Computed values

RPBE-D3//r²SCAN+rVV10 run on CF2 adsorbed on bare α-quartz SiO2(0001), closed by siloxane bridges, coverage 0.70 per nm², intact (remark: not checked against measurements) finished: binding energy to the surface (negative if bound) = -0.13 eV
r²SCAN+rVV10 run on SiH3(NEt2) adsorbed on Si(100)-(2×1), with one H on each dimer atom, adsorbed without dissociation, 0.85/nm² (remark: not checked against measurements) finished: binding energy to the surface (negative if bound) = -0.44 eV
rev-vdW-DF2//r²SCAN+rVV10 run on Si2Cl6 adsorption on fluorinated monoclinic HfO2(001), bridging F coverage 7.6 nm⁻², adsorbed without dissociation, 0.95/nm² (remark: not checked against measurements; partly dissociated, with a bond stretched by over 18%; one of several forms of this termination; the surface is metastable, as it has a lower form) finished: binding energy to the surface (negative if bound) = -1.64 eV
optB88-vdW//rev-vdW-DF2 run on atomic Cl adsorbed on Mo(321) precovered with 16.2 Si per nm², 1.11 nm² cell (remark: the same calculation in rev-vdW-DF2 missed its lab check on clean surfaces; the surface itself rearranges) finished: ΔE_ads (negative for stable adsorption) = -3.55 eV, adsorption energy difference from the bare surface (positive if weaker) = 1.13 eV
rev-vdW-DF2 run on WCl6 adsorbed on Ru(0001) precovered with 1 ML H in fcc hollows, adsorbed without dissociation, 0.99/nm² (remark: not checked against measurements) finished: binding energy to the surface (negative if bound) = -0.66 eV
RPBE-D3//r²SCAN+rVV10 run on pyridine adsorbed on amorphous Al2O3 with 7.2 F per nm², adsorbed without dissociation, 0.90/nm² (remark: not checked against measurements; one small patch, and a learned potential made the glass; the surface is metastable, as it has a lower form) finished: binding energy to the surface (negative if bound) = -1.91 eV